Relaxed structures from a DFT study of C on Zn's site in MgZn7Se8 (F-43m)

They can include metastable forms and reference structures, such as a clean host or a free molecule. Learned potentials proposed many of the starting structures, and made any amorphous part.

A periodic cell (CMg4Se32Zn27, charge -2), relaxed in r2SCAN with forces of up to 0.12 eV/Å left:
64
Lattice="0 11.4043 0 -11.4043 0 0 0 0 11.4043" pbc="T T T"
Zn -8.589 2.915 0.041
Zn -2.806 2.929 0.034
Zn -2.853 8.581 0.005
Zn -0.138 5.612 0.09
Mg -11.358 0.155 0.153
Se -4.297 1.42 1.378
Se -7.099 4.267 1.435
Se -10.014 7.116 1.403
Se -4.24 7.159 1.448
Se -7.078 9.88 1.39
Se -1.407 4.177 1.525
Se -1.453 9.982 1.464
Se -9.791 1.569 1.706
Zn -8.588 5.661 2.787
Zn -2.805 5.667 2.772
Zn -5.666 2.836 2.867
Zn -5.759 8.423 2.881
Zn -11.384 8.586 2.879
Zn -8.399 11.309 2.854
Zn -2.952 11.375 2.852
C -10.784 2.46 3.243
Se -9.791 3.996 4.134
Se -1.434 7.137 4.232
Se -4.317 9.786 4.23
Se -9.981 10.058 4.245
Se -7.048 1.418 4.285
Se -4.296 4.324 4.283
Se -7.24 7.073 4.306
Zn -11.004 1.054 4.649
Se -1.974 0.909 4.792
Mg -11.358 5.55 5.547
Zn -2.951 2.85 5.731
Zn -5.726 5.719 5.72
Zn -8.651 8.591 5.702
Mg -5.585 11.362 5.745
Zn -8.398 2.849 5.797
Zn -2.772 8.586 5.763
Se -9.98 1.458 7.049
Se -1.454 4.239 7.124
Se -10.015 7.109 7.117
Se -4.282 7.139 7.125
Se -7.077 4.313 7.226
Se -7.202 9.953 7.153
Se -1.351 9.956 7.15
Se -4.316 1.472 7.321
Zn -8.65 0.001 8.516
Zn -11.385 2.824 8.52
Zn -8.606 5.724 8.548
Zn -2.853 5.697 8.526
Zn -5.725 8.569 8.537
Zn -2.771 11.343 8.52
Zn -0.097 8.53 8.576
Zn -5.759 2.821 8.684
Se -4.241 4.253 9.948
Se -7.197 7.183 9.924
Se -7.24 1.397 10.034
Se -1.433 1.47 9.969
Se -10.014 4.298 9.989
Se -1.457 7.089 10.018
Se -10.015 9.99 9.997
Se -4.282 9.982 9.967
Mg -5.685 5.745 11.361
Zn -8.607 8.559 11.383
Zn -5.726 11.386 11.389

A periodic cell (CMg4Se32Zn27, charge -2), relaxed in r2SCAN with forces of up to 0.25 eV/Å left:
64
Lattice="0 11.4043 0 -11.4043 0 0 0 0 11.4043" pbc="T T T"
Mg -11.338 0.062 0.04
Mg -5.774 5.695 0.038
Se -9.864 1.505 1.416
Se -4.3 1.455 1.388
Se -1.409 4.224 1.403
Se -10.03 7.077 1.364
Se -4.255 7.203 1.398
Se -7.104 9.95 1.365
Se -1.447 9.954 1.433
Se -7.223 4.227 1.493
Zn -8.563 0.014 2.743
Zn -2.829 5.672 2.69
Zn -2.859 0.072 2.816
Zn -11.394 8.526 2.814
Zn -5.742 8.513 2.847
Zn -5.735 2.844 2.856
Zn -8.935 5.423 2.89
Se -0.861 1.122 3.776
Se -7.171 1.433 4.248
Se -4.28 4.33 4.204
Se -7.192 7.009 4.186
Se -1.462 7.136 4.198
Se -9.843 9.855 4.216
Se -4.236 9.94 4.2
Se -10.422 3.846 4.402
C -0.665 2.72 4.806
Zn -2.401 3.359 5.439
Zn -5.741 5.68 5.638
Zn -11.314 11.272 5.614
Mg -5.592 0.08 5.698
Zn -8.671 2.746 5.705
Zn -8.433 8.497 5.657
Zn -2.848 8.525 5.657
Mg -0.013 5.732 5.754
Se -4.005 1.618 6.938
Se -7.163 4.225 7.045
Se -4.318 7.127 7.085
Se -9.887 7.191 7.142
Se -7.1 9.973 7.107
Se -1.416 9.962 7.072
Se -10.024 1.317 7.169
Se -1.439 4.47 7.409
Zn -2.834 0.091 8.444
Zn -5.593 2.814 8.38
Zn -8.554 5.658 8.522
Zn -11.393 8.567 8.523
Zn -5.692 8.576 8.526
Zn -8.528 11.37 8.539
Zn -0.024 2.843 8.556
Zn -2.953 5.811 8.667
Se -7.029 1.414 9.86
Se -4.335 4.252 9.935
Se -7.16 7.161 9.899
Se -9.942 9.94 9.938
Se -4.232 10.022 9.898
Se -1.471 1.452 9.953
Se -9.948 4.252 9.955
Se -1.422 7.194 9.976
Zn -8.49 2.755 11.35
Zn -2.837 2.938 11.384
Zn -0.093 5.627 11.373
Zn -8.576 8.513 11.39
Zn -2.831 8.605 11.375
Zn -5.68 11.394 11.36

A periodic cell (CMg8Se64Zn55, charge +2), relaxed in r2SCAN:
128
Lattice="-11.4043 0 11.4043 0 11.4043 11.4043 -11.4043 11.4043 0" pbc="T T T"
Mg -5.695 5.696 0.006
Zn -5.7 8.552 2.854
Zn -2.845 5.712 2.962
Zn -8.563 11.391 2.95
Se -12.598 13.059 4.045
Se -4.298 4.275 4.275
Se -7.128 7.124 4.269
Se -9.984 9.941 4.279
Mg -5.694 0.003 5.696
Zn -2.848 2.964 5.714
Zn -5.722 5.722 5.724
Mg -0.045 5.677 5.679
Zn -8.532 8.529 5.725
Zn -2.868 8.573 5.721
Zn -11.305 11.404 5.703
Mg -5.689 11.39 5.713
Zn -8.564 14.16 5.714
Se -7.129 4.265 7.128
Se -4.277 7.129 7.131
Se -12.821 10.018 7.087
Se -15.604 12.875 7.119
Se -9.957 7.158 7.16
Se -7.161 9.944 7.161
Se -9.982 12.828 7.162
Se -12.848 15.656 7.191
Zn -8.532 5.725 8.529
Zn -2.87 11.385 8.533
Zn -5.699 2.852 8.551
Zn -2.868 5.721 8.573
Zn -17.105 8.555 8.554
Zn -11.406 8.554 8.552
Zn -5.706 8.552 8.554
Zn -14.251 11.414 8.554
Zn -8.531 11.382 8.577
Zn -11.408 14.26 8.603
Zn -5.7 14.251 8.555
Zn -8.56 17.113 8.558
Se -9.987 4.277 9.944
Se -7.161 7.157 9.948
Se -9.955 9.943 9.945
Se -15.648 15.639 9.945
Se -12.822 7.087 10.018
Se -15.678 9.982 9.982
Se -4.278 9.972 9.975
Se -18.576 12.839 10.018
Se -7.129 12.836 9.981
Se -12.868 12.858 9.953
Se -9.969 15.684 9.985
Se -12.824 18.53 9.98
Zn -8.565 2.951 11.391
Zn -11.309 5.7 11.406
Mg -5.69 5.71 11.394
Zn -2.87 8.533 11.386
Zn -14.252 8.555 11.412
Zn -8.531 8.577 11.383
Zn -17.109 11.411 11.409
Mg -11.399 11.408 11.411
Zn -5.722 11.382 11.384
Mg -0.049 11.423 11.425
Zn -2.846 14.147 11.395
Zn -14.251 14.262 11.41
Zn -8.557 14.254 11.414
Zn -11.408 17.102 11.41
Zn -8.561 19.954 11.4
Se -9.986 7.16 12.828
Se -18.578 10.015 12.841
Se -7.129 9.977 12.84
Se -15.68 12.826 12.827
Se -4.299 12.829 12.829
Se -12.829 15.678 12.832
Se -9.971 18.526 12.826
Se -15.605 7.119 12.877
Se -12.87 9.951 12.86
Se -9.944 12.864 12.865
Se -18.555 15.638 12.873
Se -7.16 15.649 12.861
Se -15.649 18.562 12.871
Se -12.851 21.318 12.854
Se -12.601 4.043 13.061
Se -21.587 13.083 13.084
Zn -2.845 11.397 14.145
Zn -8.567 5.713 14.158
Zn -14.251 17.102 14.249
Zn -11.409 8.603 14.26
Zn -5.699 8.555 14.253
Zn -14.252 11.412 14.26
Zn -8.556 11.415 14.253
C -22.804 14.251 14.253
Zn -17.063 14.256 14.256
Zn -11.402 14.256 14.255
Zn -5.741 14.255 14.256
Zn -8.557 17.098 14.257
Zn -11.41 19.91 14.251
Se -21.586 15.422 15.422
Se -15.648 9.945 15.64
Se -18.554 12.869 15.642
Se -9.942 15.644 15.645
Se -15.601 21.39 15.632
Se -12.847 7.188 15.659
Se -9.97 9.983 15.685
Se -12.829 12.83 15.679
Se -7.159 12.859 15.651
Se -15.679 15.683 15.684
Se -18.575 18.492 15.671
Se -12.868 18.557 15.652
Zn -8.558 8.559 17.11
Zn -11.407 11.411 17.101
Zn -14.252 14.251 17.1
Zn -8.556 14.258 17.098
Zn -17.107 17.103 17.101
Mg -11.4 17.097 17.099
Zn -14.25 19.957 17.098
Se -12.825 9.978 18.531
Se -9.971 12.825 18.527
Se -18.576 15.67 18.495
Se -21.36 18.534 18.533
Se -15.678 18.529 18.529
Se -15.649 12.869 18.563
Se -12.87 15.65 18.559
Se -18.562 21.351 18.564
Zn -11.411 14.251 19.909
Zn -11.403 8.555 19.957
Zn -8.558 11.403 19.953
Zn -14.25 17.1 19.956
Se -12.851 12.851 21.322
Se -15.604 15.632 21.389
Se -18.561 18.563 21.353
Se -21.36 21.382 21.381

A periodic cell (CMg8Se64Zn55), relaxed in r2SCAN:
128
Lattice="-11.4043 0 11.4043 0 11.4043 11.4043 -11.4043 11.4043 0" pbc="T T T"
Mg -11.397 11.443 0.057
Zn -5.673 2.854 2.85
Zn -8.529 5.703 2.856
Zn -11.39 8.545 2.866
Zn -14.226 11.417 2.894
Zn -8.585 11.445 2.863
Se -4.25 4.269 4.28
Se -7.11 7.126 4.285
Se -9.972 9.983 4.285
Se -12.812 12.852 4.287
Mg -0.011 5.639 5.647
Zn -8.533 2.859 5.695
Mg -11.39 5.695 5.708
Zn -5.674 5.698 5.702
Zn -14.251 8.553 5.705
Zn -8.536 8.556 5.704
Zn -2.846 8.551 5.714
Zn -11.42 11.415 5.693
Mg -5.693 11.396 5.708
Zn -14.246 14.223 5.714
Zn -8.589 14.236 5.662
Se -7.108 4.274 7.127
Se -4.258 7.119 7.141
Se -12.83 9.971 7.132
Se -9.973 12.819 7.126
Se -9.931 7.164 7.157
Se -7.147 9.94 7.168
Se -15.656 12.846 7.17
Se -12.852 15.626 7.168
Zn -11.396 2.853 8.542
Zn -8.53 5.71 8.542
Zn -11.39 8.562 8.541
Zn -14.252 5.703 8.554
Zn -5.684 8.549 8.561
Zn -14.25 11.4 8.553
Zn -8.532 11.405 8.553
Zn -2.842 11.403 8.562
Zn -17.104 14.239 8.563
Zn -11.391 14.241 8.564
Zn -14.236 17.09 8.563
Zn -11.401 19.95 8.553
Se -7.144 7.159 9.949
Se -9.932 9.949 9.938
Se -15.635 15.633 9.95
Se -9.963 4.279 9.961
Se -12.821 7.129 9.977
Se -15.683 9.975 9.977
Se -4.256 9.97 9.986
Se -18.548 12.826 9.991
Se -12.853 12.849 9.95
Se -7.109 12.828 9.98
Se -9.965 15.67 9.984
Se -12.817 18.522 9.989
Zn -14.172 2.853 11.447
Zn -8.56 2.87 11.415
Mg -17.092 5.702 11.401
Zn -11.373 5.713 11.395
Zn -19.953 8.564 11.398
Zn -14.257 8.551 11.403
Zn -8.525 8.574 11.394
Zn -17.11 11.402 11.408
Mg -11.39 11.397 11.409
Zn -5.665 11.416 11.405
Zn -14.24 14.242 11.414
Zn -8.533 14.253 11.408
Mg -17.087 17.102 11.406
Zn -11.386 17.096 11.419
Zn -14.236 19.952 11.422
Se -9.961 7.15 12.821
Se -18.552 9.996 12.839
Se -7.105 9.989 12.829
Se -15.675 12.822 12.833
Se -4.241 12.832 12.839
Se -12.82 15.67 12.841
Se -9.96 18.528 12.84
Se -12.673 4.227 12.914
Se -15.623 7.144 12.878
Se -12.864 9.945 12.861
Se -9.932 12.864 12.864
Se -21.408 13.001 12.945
Se -18.548 15.643 12.867
Se -7.144 15.642 12.869
Se -15.636 18.562 12.874
Se -12.852 21.348 12.887
Zn -8.565 5.689 14.228
C -22.766 14.26 14.247
Zn -14.199 5.681 14.268
Zn -17.103 8.557 14.254
Zn -11.395 8.573 14.252
Zn -14.249 11.403 14.261
Zn -8.532 11.417 14.251
Zn -17.09 14.25 14.26
Zn -11.39 14.252 14.263
Zn -14.24 17.101 14.267
Zn -17.106 19.953 14.264
Se -21.447 15.54 15.486
Se -15.638 9.94 15.649
Se -18.553 12.861 15.65
Se -7.143 12.867 15.647
Se -9.93 15.648 15.648
Se -12.846 7.175 15.652
Se -9.97 9.991 15.674
Se -12.824 12.829 15.682
Se -15.674 15.677 15.684
Se -18.553 18.512 15.675
Se -12.853 18.56 15.66
Se -15.645 21.342 15.653
Zn -8.572 8.546 17.096
Zn -11.398 11.41 17.106
Zn -14.25 14.254 17.109
Zn -17.112 17.101 17.103
Mg -17.11 22.796 17.108
Se -12.822 9.978 18.533
Se -9.968 12.837 18.523
Se -18.555 15.669 18.509
Se -21.371 18.533 18.531
Se -15.682 18.526 18.532
Se -15.639 12.86 18.569
Se -12.86 15.647 18.565
Se -18.579 21.344 18.56
Zn -19.962 17.109 19.946
Zn -17.106 19.962 19.949
Zn -8.564 11.405 19.956
Zn -17.097 14.26 19.957
Se -12.836 12.859 21.349
Se -18.566 18.564 21.343
Se -15.611 15.632 21.372
Se -21.363 21.367 21.366

A periodic cell (CMg8Se64Zn55, charge -1, atomic moments summing to 0.5 μB), relaxed in r2SCAN:
128
Lattice="-11.4043 0 11.4043 0 11.4043 11.4043 -11.4043 11.4043 0" pbc="T T T"
Zn -3.01 5.746 2.78
Zn -5.747 8.595 2.846
Zn -2.83 0.115 2.919
Zn -8.554 5.721 2.852
Zn -11.395 8.605 2.854
Zn -8.48 11.426 2.975
Se -12.748 12.913 4.192
Se -4.342 4.284 4.293
Se -7.149 7.152 4.286
Se -9.977 10.014 4.307
Zn -2.833 2.78 5.588
Zn -8.559 2.861 5.711
Mg -11.402 5.718 5.722
Zn -5.74 5.699 5.708
Zn -14.279 8.586 5.71
Zn -8.581 8.557 5.73
Zn -11.538 11.453 5.659
Zn -8.489 14.135 5.681
Mg -5.621 11.359 5.754
Se -4.279 7.129 7.121
Se -12.839 9.967 7.141
Se -9.98 12.799 7.098
Se -15.646 12.858 7.117
Se -12.849 15.622 7.082
Se -7.159 4.291 7.153
Se -9.963 7.172 7.199
Se -7.156 9.939 7.171
Zn -5.658 2.87 8.49
Zn -2.79 5.712 8.486
Zn -14.281 11.398 8.523
Zn -11.397 14.258 8.506
Zn -5.745 14.26 8.514
Zn -11.4 2.873 8.599
Zn -8.587 5.716 8.596
Zn -14.21 5.785 8.636
Zn -11.518 8.492 8.623
Zn -5.692 8.551 8.564
Zn -8.583 11.38 8.557
Se -9.963 9.908 9.941
Se -18.434 12.79 9.917
Se -12.847 12.851 9.906
Se -15.588 15.651 9.89
Se -9.936 4.228 10.038
Se -7.142 7.151 9.957
Se -15.671 9.961 9.969
Se -4.274 9.992 9.981
Se -7.149 12.822 9.956
Se -9.977 15.681 9.95
Se -12.804 18.559 9.954
Se -12.754 7.035 10.084
Zn -14.215 8.48 11.331
Zn -19.744 14.276 11.301
Zn -8.589 8.506 11.399
Zn -19.988 8.605 11.385
Zn -2.791 8.623 11.399
Zn -17.054 11.388 11.396
Mg -11.409 11.384 11.388
Zn -5.739 11.403 11.414
Zn -14.214 14.257 11.367
Zn -8.556 14.256 11.39
Zn -2.991 14.34 11.38
Mg -16.99 17.145 11.364
Zn -11.38 17.129 11.384
Mg -5.761 17.127 11.376
Mg -11.413 0.199 11.527
Zn -10.934 4.85 12.25
Se -15.756 7.239 12.81
Se -12.855 9.908 12.839
Se -18.568 10.039 12.824
Se -7.161 9.953 12.817
Se -15.618 12.815 12.811
Se -4.338 12.818 12.826
Se -9.95 12.856 12.846
Se -18.407 15.678 12.834
Se -12.81 15.696 12.815
Se -9.977 18.561 12.83
Se -13.131 4.197 12.934
Se -9.949 7.064 12.876
Se -7.184 15.653 12.858
Se -15.591 18.618 12.859
Se -12.841 21.43 12.886
Se -21.161 13.087 13.002
C -10.162 3.497 13.59
Zn -11.408 8.511 14.236
Zn -5.666 8.608 14.238
Zn -14.202 11.378 14.244
Zn -8.563 11.394 14.248
Zn -16.985 14.28 14.239
Zn -11.38 14.269 14.241
Zn -19.764 17.197 14.239
Zn -5.728 14.255 14.26
Zn -14.211 17.15 14.258
Se -21.188 15.49 15.413
Se -12.907 7.129 15.591
Se -15.62 9.933 15.635
Se -15.642 21.386 15.644
Se -9.991 9.963 15.666
Se -12.808 12.838 15.673
Se -18.407 12.85 15.668
Se -7.194 12.856 15.652
Se -15.61 15.703 15.701
Se -9.947 15.662 15.652
Se -18.441 18.58 15.718
Se -12.842 18.605 15.665
Mg -11.428 5.572 16.897
Zn -14.231 8.532 17.098
Zn -8.569 8.549 17.093
Zn -11.382 11.415 17.097
Mg -5.728 11.397 17.102
Zn -14.191 14.275 17.139
Zn -17.052 17.116 17.129
Se -12.828 9.992 18.521
Se -9.986 12.845 18.543
Se -18.569 15.685 18.472
Se -21.414 18.506 18.453
Se -15.613 12.879 18.579
Se -12.848 15.68 18.61
Se -15.668 18.543 18.552
Se -18.598 21.343 18.565
Zn -11.377 8.58 19.928
Zn -19.991 17.128 19.903
Zn -14.224 11.423 19.989
Zn -8.563 11.415 19.954
Zn -17.113 19.968 19.951
Se -15.745 15.695 21.271
Se -18.628 18.596 21.316
Se -12.898 12.926 21.392
Se -21.404 21.451 21.399

A periodic cell (CMg8Se64Zn55, charge +1, atomic moments summing to 0.6 μB), relaxed in r2SCAN:
128
Lattice="-11.4043 0 11.4043 0 11.4043 11.4043 -11.4043 11.4043 0" pbc="T T T"
Mg -0.065 0.082 0.07
Zn -8.541 5.696 2.851
Zn -11.377 8.522 2.877
Zn -8.509 11.356 2.956
C -11.022 13.873 3.23
Se -12.481 12.963 4.149
Se -4.26 4.307 4.221
Se -7.11 7.115 4.274
Se -9.935 9.913 4.313
Mg -0.064 5.634 5.62
Zn -2.848 3.004 5.697
Mg -11.394 5.69 5.714
Zn -5.68 5.694 5.697
Zn -8.504 8.498 5.747
Zn -14.234 8.573 5.68
Zn -11.287 11.377 5.729
Mg -5.658 11.363 5.744
Zn -8.516 14.17 5.758
Se -7.124 4.271 7.121
Se -4.264 7.123 7.129
Se -12.814 10.018 7.092
Se -15.599 12.889 7.096
Se -9.938 7.145 7.177
Se -7.141 9.923 7.187
Se -9.938 12.8 7.19
Se -12.828 15.645 7.199
Zn -5.7 2.851 8.535
Zn -17.128 8.591 8.535
Zn -11.387 8.579 8.529
Zn -14.238 11.434 8.533
Zn -8.582 17.128 8.545
Zn -8.545 5.69 8.567
Zn -2.854 5.715 8.566
Zn -5.685 8.536 8.574
Zn -8.506 11.372 8.607
Zn -11.375 14.236 8.592
Se -12.868 7.191 9.924
Se -15.708 10.033 9.946
Se -15.638 15.629 9.945
Se -10.037 4.308 9.98
Se -7.154 7.144 9.965
Se -9.937 9.933 9.958
Se -4.262 9.977 9.986
Se -7.108 12.84 9.991
Se -18.592 12.86 10.015
Se -12.853 12.856 9.955
Se -9.965 15.683 9.989
Se -12.817 18.531 9.981
Zn -14.245 2.987 11.38
Zn -8.571 2.996 11.388
Zn -11.548 5.723 11.398
Zn -8.545 8.544 11.418
Zn -14.288 8.602 11.371
Zn -17.117 11.44 11.411
Mg -11.395 11.393 11.412
Zn -5.682 11.412 11.413
Zn -14.236 14.253 11.415
Zn -8.542 14.258 11.415
Mg -17.081 17.101 11.41
Zn -11.396 17.103 11.414
Zn -14.257 19.947 11.398
Zn -8.583 19.98 11.404
Se -12.83 4.284 12.828
Se -10.036 7.135 12.806
Se -15.695 7.221 12.822
Se -18.561 10.012 12.828
Se -7.128 9.989 12.835
Se -15.671 12.829 12.838
Se -4.259 12.882 12.801
Se -12.821 15.68 12.838
Se -9.966 18.527 12.834
Se -12.875 9.95 12.854
Se -9.947 12.869 12.857
Se -18.54 15.627 12.892
Se -7.15 15.658 12.854
Se -15.642 18.569 12.885
Se -12.829 21.315 12.869
Se -21.467 12.982 13.197
Zn -14.246 5.734 14.121
Zn -8.567 5.732 14.121
Zn -2.835 11.422 14.116
Zn -17.122 8.58 14.263
Zn -11.427 8.581 14.27
Zn -5.701 8.581 14.26
Zn -14.244 11.403 14.262
Zn -8.562 11.424 14.252
Zn -17.066 14.227 14.292
Zn -11.398 14.254 14.259
Zn -5.708 14.259 14.253
Zn -14.239 17.105 14.262
Se -21.474 15.322 15.524
Se -12.883 7.152 15.614
Se -15.633 9.938 15.646
Se -7.163 12.873 15.64
Se -9.945 15.653 15.641
Se -15.59 21.416 15.624
Se -9.99 9.997 15.669
Se -18.514 12.834 15.69
Se -12.833 12.836 15.679
Se -15.673 15.684 15.688
Se -18.594 18.511 15.663
Se -12.85 18.556 15.66
Zn -14.238 8.548 17.105
Zn -8.597 8.567 17.102
Zn -11.409 11.422 17.097
Mg -5.705 11.415 17.093
Zn -14.246 14.257 17.112
Zn -8.559 14.264 17.092
Zn -17.117 17.116 17.081
Se -12.827 9.988 18.527
Se -9.99 12.848 18.52
Se -18.565 15.698 18.505
Se -21.398 18.523 18.506
Se -15.709 18.576 18.491
Se -15.637 12.868 18.572
Se -12.878 15.662 18.565
Se -18.601 21.376 18.55
Zn -11.406 8.57 19.949
Zn -17.121 14.258 19.93
Zn -11.424 14.255 19.939
Zn -14.286 17.151 19.92
Zn -14.242 11.414 19.967
Zn -8.591 11.427 19.96
Se -15.692 15.69 21.294
Se -18.6 18.604 21.326
Se -12.881 12.902 21.362
Se -21.392 21.415 21.398
Mg -17.131 17.137 22.778

A periodic cell (CMg4Se32Zn27, charge +2), relaxed in r2SCAN with forces of up to 0.10 eV/Å left:
64
Lattice="0 11.4043 0 -11.4043 0 0 0 0 11.4043" pbc="T T T"
Zn -5.688 0.023 0.008
Zn -0.102 5.711 0.005
Mg -0.056 0.033 0.074
Se -4.243 1.457 1.408
Se -1.407 4.278 1.415
Se -9.997 7.108 1.414
Se -4.269 7.2 1.448
Se -7.157 10.004 1.407
Se -7.077 4.221 1.469
Se -1.43 9.879 1.457
Se -10.067 1.62 1.794
Zn -8.507 5.702 2.699
Zn -2.821 5.702 2.737
Zn -2.938 11.273 2.662
Zn -5.735 8.551 2.844
Zn -5.641 2.814 2.888
Zn -11.398 8.493 2.881
Zn -8.467 11.307 2.977
C -10.977 2.44 3.263
Se -1.027 1.606 4.095
Se -10.06 3.91 4.089
Se -4.249 4.302 4.242
Se -1.464 7.12 4.228
Se -4.218 9.951 4.231
Se -7.118 1.438 4.264
Se -7.181 7.08 4.254
Se -9.965 9.932 4.283
Mg -0.055 5.631 5.667
Zn -5.703 5.697 5.674
Zn -8.543 8.508 5.736
Zn -2.846 8.517 5.68
Mg -5.66 11.375 5.734
Zn -8.473 2.713 5.804
Zn -2.947 3.076 5.847
Zn -11.262 11.295 5.807
Se -4.208 1.476 7.149
Se -7.157 4.289 7.096
Se -9.983 7.122 7.12
Se -4.301 7.137 7.104
Se -1.458 10.008 7.094
Se -9.97 1.411 7.178
Se -1.424 4.256 7.237
Se -7.178 9.947 7.159
Zn -5.734 2.854 8.545
Zn -8.588 5.708 8.55
Zn -0.01 8.577 8.528
Zn -2.838 0.021 8.586
Zn -11.395 2.819 8.617
Zn -2.884 5.743 8.562
Zn -5.728 8.551 8.552
Zn -8.539 11.369 8.601
Se -4.273 4.252 9.902
Se -7.203 7.172 9.927
Se -1.444 7.168 9.941
Se -7.167 1.44 10.023
Se -1.462 1.472 9.985
Se -10.008 4.298 9.996
Se -9.982 9.986 9.983
Se -4.297 10.001 9.962
Zn -8.499 3.012 11.369
Zn -2.826 2.96 11.398
Mg -5.692 5.742 11.363
Zn -8.588 8.545 11.392
Zn -2.883 8.552 11.367

A periodic cell (CMg4Se32Zn27, charge -1, atomic moments summing to 0.5 μB), relaxed in r2SCAN with forces of up to 0.11 eV/Å left:
64
Lattice="0 11.4043 0 -11.4043 0 0 0 0 11.4043" pbc="T T T"
Zn -8.61 2.931 0.01
Zn -2.766 2.946 0.035
Zn -0.088 5.716 0.014
Mg -0.154 0.191 0.274
Se -4.222 1.419 1.388
Se -1.388 4.315 1.442
Se -9.946 7.101 1.397
Se -4.294 7.185 1.409
Se -1.501 9.784 1.415
Se -7.12 10.011 1.398
Se -7.145 4.238 1.459
Se -9.885 1.559 1.768
C -0.433 1.462 2.064
Zn -2.818 5.737 2.72
Zn -5.672 2.806 2.815
Zn -11.396 8.474 2.815
Zn -5.714 8.572 2.825
Zn -2.82 11.318 2.792
Zn -8.591 5.644 2.915
Zn -8.47 11.353 2.953
Se -1.177 1.388 3.941
Se -9.984 4.19 4.191
Se -4.256 4.305 4.194
Se -1.454 7.143 4.238
Se -4.242 9.939 4.237
Se -7.099 1.474 4.288
Se -7.106 7.131 4.26
Se -9.933 9.894 4.252
Zn -2.749 2.945 5.539
Zn -11.309 0.007 5.599
Zn -8.568 2.953 5.649
Mg -11.295 5.709 5.645
Mg -5.658 0.005 5.728
Zn -5.675 5.701 5.672
Zn -8.51 8.524 5.722
Zn -2.818 8.554 5.675
Se -1.384 10.037 7.05
Se -9.942 1.433 7.083
Se -4.141 1.521 7.064
Se -1.402 4.25 7.093
Se -7.102 4.305 7.123
Se -4.259 7.138 7.102
Se -9.939 7.212 7.195
Se -7.171 9.978 7.174
Zn -2.807 0.04 8.506
Zn -11.388 2.824 8.512
Zn -5.674 2.855 8.517
Zn -2.834 5.674 8.497
Zn -5.703 8.563 8.523
Zn -8.598 0.006 8.592
Zn -8.542 5.725 8.554
Zn -11.388 8.655 8.576
Se -1.456 1.497 9.92
Se -4.231 4.246 9.909
Se -1.427 7.145 9.891
Se -7.172 7.21 9.937
Se -4.272 10.021 9.912
Se -7.152 1.464 9.985
Se -10.004 4.299 9.953
Se -10.036 10.077 10.054
Zn -2.896 8.505 11.308
Zn -5.685 0.036 11.383
Mg -5.722 5.692 11.363
Zn -8.606 8.598 11.392

A periodic cell (CMg4Se32Zn27, charge -1, atomic moments summing to 0.5 μB), relaxed in r2SCAN with forces of up to 0.22 eV/Å left:
64
Lattice="0 11.4043 0 -11.4043 0 0 0 0 11.4043" pbc="T T T"
Zn -2.896 2.942 0.006
Mg -11.399 0.163 0.087
Zn -0.045 5.647 0.068
Se -4.28 1.432 1.41
Se -7.092 4.294 1.415
Se -1.495 4.287 1.427
Se -9.982 7.141 1.418
Se -4.267 7.239 1.43
Se -7.169 10.023 1.405
Se -1.452 10.008 1.454
Se -9.875 1.646 1.577
C -10.534 3.511 2.2
Zn -5.673 2.88 2.829
Zn -8.506 5.732 2.809
Zn -2.894 5.708 2.774
Zn -5.726 8.609 2.825
Zn -0.003 8.585 2.825
Zn -8.555 0.027 2.892
Zn -2.814 0.076 2.927
Se -9.874 4.133 4.064
Se -7.109 1.465 4.239
Se -1.365 1.509 4.207
Se -1.472 7.171 4.191
Se -4.243 9.961 4.228
Se -4.281 4.298 4.276
Se -7.124 7.172 4.263
Se -10 10.007 4.277
Mg -11.398 5.623 5.546
Zn -2.814 2.791 5.64
Mg -5.681 0 5.714
Zn -0.106 0.059 5.653
Zn -8.554 2.812 5.677
Zn -5.712 5.716 5.677
Zn -8.585 8.567 5.687
Zn -2.852 8.556 5.675
Se -9.999 1.433 7.107
Se -7.168 4.301 7.088
Se -1.449 4.259 7.109
Se -9.998 7.143 7.097
Se -4.283 7.146 7.11
Se -1.444 9.992 7.119
Se -4.238 1.483 7.158
Se -7.194 9.967 7.152
Zn -5.724 2.886 8.506
Zn -0.004 2.882 8.528
Zn -8.599 5.72 8.525
Zn -2.823 5.724 8.519
Zn -5.714 8.582 8.53
Zn -0.021 8.574 8.544
Zn -8.587 0.027 8.552
Zn -2.851 0.028 8.562
Se -7.123 1.449 9.943
Se -1.475 1.519 9.945
Se -4.268 4.283 9.875
Se -7.204 7.205 9.904
Se -9.986 4.295 9.971
Se -1.417 7.141 9.97
Se -9.995 10.015 9.974
Se -4.284 9.998 9.968
Mg -5.68 5.772 11.344
Zn -5.713 0.029 11.399
Zn -8.51 2.903 11.379
Zn -8.596 8.583 11.393
Zn -2.821 8.593 11.391
